DFT results

| Compound | Symmetry | Case | Method | Largest lasting moment of a d shell in the paramagnet [μB] | Largest instantaneous moment of a d shell [μB] | Mass enhancement of the quasiparticles |
|---|---|---|---|---|---|---|
| ordered YNi2SiAs0.5P0.5 | Amm2, orthorhombic | - | PBEsol+DMFT | 0.052 | 0.970 | 1.156 |
| yttrium nickel silicide (YNiSi) | P4/nmm, tetragonal | - | PBEsol+DMFT | 0.088 | 0.994 | 1.139 |
| intermetallic Ti3MoCuNi | I4/mmm, tetragonal | ε_biax = -1% in the (110) plane | PBEsol+DMFT | 0.292 | 1.730 | 1.234 |
| V4Fe | I4/m | at 6 GPa | PBEsol+DMFT | 0.124 | 1.861 | 1.259 |